{"formula": "SiH3CH3(a) → SiH2CH3(a) + H(a) on Ti5Si3(0001)-Si/Ti", "xc": "rev-vdW-DF2", "remark": "this method missed its lab check; the program warned about an electronic state; it probably has a faster way to split", "activation barrier from the adsorbed reactant [eV]": 0.43, "energy of the transition state relative to the gas-phase reactant [eV]": -2.07}
{"formula": "4H-silicon carbide", "sg": "P6_3mc, #186", "case": "Nb_Si defect, 1×10²⁰ defects per cm³ on Si k sites of the 4H polytype, -1 charge state, 2 unpaired electrons each, excluding scattering by free carriers, orientationally averaged", "xc": "r²SCAN + T-matrix and Boltzmann transport", "remark": "this method missed its lab check on dopants that give free carriers; the defect's scattering is probably a little low; leaves out scattering by the defect's spin or reorientation; rough, as its electronic state depends on the k-points", "reduction of the lattice thermal conductivity at 300 K [%]": 62, "added thermal resistivity at 300 K [m K/kW]": 3.8}